First-principles data

Q: What does optB86b-vdW give for ordered CdSe0.5Te0.5 [P-6m2] (at 6 GPa)?
A: The volume is 23.7 Å^3/atom.

Task: estimate the DFT-PBEsol result for Ti3Nb2N5 [I4/mmm] (on the lattice of Hf2Ti3N5).
Answer: mean density of states in a window of roughly ±0.2 eV centred on E_F 0.449 states/eV per atom

Q: What does mBJ give for Mn2OS [P2_1/m] (-2.4% biaxial strain in the (100) plane)?
A: The net magnetization is 0.00 μB per atom.

Q: What does DFT-PBE give for B2 ScAl [Pm-3m]?
A: The volume is 19.3 Å^3/atom.